First-principles data

Formula  Symmetry  Case  Theory  Wire-grid extinction ratio at 221 nm [dB]  Wire-grid transmittance at 221 nm [%]
calcite-type FeBO3  R-3c  gap: HSE06, wavelength: 221, period: 114, width: 34, height: 172  Meep, on r²SCAN with the gap of HSE06  36.2  28